Calculated properties

Calculations on Co substituting for Li in LiScHf2O6 [R3] (1 in 4) with PBEsol yield an energy of substitution of 4.18 eV.
With PBEsol, we obtain for a Cd_Cu center in tetragonal CuAlSe2 [P42/m] (substitution level 1/8) an energy of substitution of 0.52 eV.
Calculations on a Rh_Ru center in rutile RuO2 (substitution level 1/8) with HSE06 (remark: doubtful: it includes the strain energy of another functional's geometry) yield an energy of substitution of 0.32 eV.
With r2SCAN, we obtain for Bi substituting for Sn in Sn3PtS7Te [R3m] (1 in 6) an energy of substitution of 1.18 eV.
With r²SCAN+SOC, we obtain for vanadium incorporated on the Nb sublattice (next to 13 Nb and 1 Pd) in tetragonal Nb2Pd [P4/nmm] (substitution level 1/16) (remark: doubtful: it includes the strain energy of another functional's geometry) an energy of substitution of 0.24 eV.
Calculations on a Cd_In center (site 2 of 2) in rhombohedral KYIn2Cl6 [R3] (substitution level 1/6) with HSE06 yield an energy of substitution of 1.11 eV.
Calculations on a Cd_V center in tetragonal zircon BiVO4 [I41/amd] (substitution level 1/6) with r2SCAN (remark: doubtful: it includes the strain energy of another functional's geometry) yield an energy of substitution of 10.17 eV.
Calculations on a Ca_Sr center in tetragonal Sr2Pt3Ga4Sn [P-4m2] (substitution level 1/8) with PET-OMat-S (machine-learned potential) yield an energy of substitution of 0.07 eV.
With HSE06, we obtain for a Zr_Ti center (site 1 of 2) in trigonal HfTi2SiC4 [P3m1] (substitution level 1/8) an energy of substitution of 0.29 eV.
Calculations on Sb substituting for Pb in Pb2TiNbO6 [P4/mmm] (1 in 8) with r2SCAN yield an energy of substitution of 2.16 eV.
With PBEsol, we obtain for a Sc_Ba center in rhombohedral Ba3W2O9 [R-3c] (substitution level 1/6) an energy of substitution of 2.32 eV.
With PBEsol, we obtain for a Cd_Cr center (8-fold site) in trigonal Cr4VTe8 [P-3m1] (substitution level 1/8) an energy of substitution of 0.25 eV.
Calculations on a Cl_Se center in trigonal Cd8SeTe7 [P3m1] (substitution level 1/4) with PBEsol (remark: doubtful) yield an energy of substitution of 0.31 eV.
With HSE06, we obtain for a S_N center (next to 3 Sc and 3 Ti) in triclinic Sc2Ti2N3 [P-1] (substitution level 1/15) (remark: doubtful: it includes the strain energy of another functional's geometry) an energy of substitution of 1.85 eV.
Calculations on a Hf_Ti center in orthorhombic ZrTi2N [Cmmm] (substitution level 1/18) with r²SCAN+D3(BJ)-ATM+SOC (remark: doubtful: it includes the strain energy of another functional's geometry) yield an energy of substitution of 0.25 eV.
With r2SCAN, we obtain for a Mn_Zr center in t-ZrO2 (substitution level 1/8) (remark: doubtful: it includes the strain energy of another functional's geometry) an energy of substitution of 6.37 eV.
With MACE-MPA-0 (machine-learned potential), we obtain for Bi substituting for Nb in β-Nb2C [P-31m] (1 in 18) an energy of substitution of 3.52 eV.
Calculations on a Ga_Fe center (next to 4 Fe, 3 Ni and 5 Pt) in triclinic Fe5Pt4Ni4 [P-1] (substitution level 1/10) with PET-OMat-S (machine-learned potential) yield an energy of substitution of -0.66 eV.
Calculations on Sn substituting for Ta in TaNb2MoC2 [P3m1] (1 in 4) with SevenNet-0 (machine-learned potential) yield an energy of substitution of 2.72 eV.
Calculations on an In_Sn center in rhombohedral PtAu2Sn3 [R-3c] (substitution level 1/12) with PBEsol yield an energy of substitution of -0.02 eV.
With r²SCAN+rVV10, we obtain for a Co_Ta center in trirutile Ta2VO6 (substitution level 1/8) (remark: not the ground state) an energy of substitution of 3.70 eV.
Calculations on a Ga_Zn center (site 2 of 3) in orthorhombic Sr2Zn4In3Ge [C222] (substitution level 1/12) with PET-OMat-S (machine-learned potential) yield an energy of substitution of -0.20 eV.
With SevenNet-0 (machine-learned potential), we obtain for a Fe_Ta center (site 1 of 2) in 6R-TaS2 [R3m] (substitution level 1/8) (remark: doubtful: it includes the strain energy of another functional's geometry) an energy of substitution of 1.68 eV.
With r²SCAN-L, we obtain for a Pt_Au center in tetragonal Sr2Au2Bi [P4/mbm] (substitution level 1/12) (remark: doubtful: it includes the strain energy of another functional's geometry) an energy of substitution of -0.11 eV.
Calculations on an Ir_Pt center in hexagonal Mg2Sc3Pt3 [P63/mcm] (substitution level 1/12) with r2SCAN yield an energy of substitution of 0.75 eV.
Calculations on a Sn_Se center in wurtzite CdSe [P63mc] (substitution level 1/18) with MACE-MPA-0+D3(BJ) (machine-learned potential) yield an energy of substitution of 2.58 eV.
With HSE06, we obtain for an As_Se center in monoclinic Mg2Zn2SeTe3 [Pm] (substitution level 1/4) (remark: doubtful: it includes the strain energy of another functional's geometry) an energy of substitution of 2.35 eV.
With LDA, we obtain for As substituting for Se in Nb2Pt3S8Se2 [P-3m1] (1 in 6) (remark: doubtful: it includes the strain energy of another functional's geometry) an energy of substitution of 0.60 eV.
With PET-OMAD-S (machine-learned potential), we obtain for Sc substituting for Y in Y2Pd9Te [P4/mmm] (1 in 4) an energy of substitution of 0.02 eV.
Calculations on a Si_Al center (site 2 of 2) in monoclinic In4Al2NP5 [Pm] (substitution level 1/4) with PET-OMat-S (machine-learned potential) yield an energy of substitution of 1.18 eV.
With r²SCAN+D3(BJ), we obtain for a Mg_Na center in tetragonal NaLiBa2H6 [P4/mmm] (substitution level 1/4) (remark: doubtful: it includes the strain energy of another functional's geometry) an energy of substitution of 0.27 eV.
With HSE06, we obtain for a Cr_Pt center in tetragonal PtMn [P4/mmm] (substitution level 1/16) (remark: doubtful: it includes the strain energy of another functional's geometry) an energy of substitution of 2.17 eV.